dilithium peroxide (space group P-6m2) | DFT (LDA) (remark: doubtful: it includes the strain energy of another functional's geometry) | energy per atom referenced to the C2/m structure: 5.38 meV per atom
α-gallia | DFT-PBEsol | energy per atom referenced to the C2/m structure: 7.17 meV per atom